DFT results

Calculations on B₂BaO₆Y (R3̄) with BLYP yield a formation energy of -2.95 eV atom⁻¹.
With DFT (r2SCAN), we obtain for Ag₂As₂GeSn (P1) a formation energy of 0.13 eV atom⁻¹.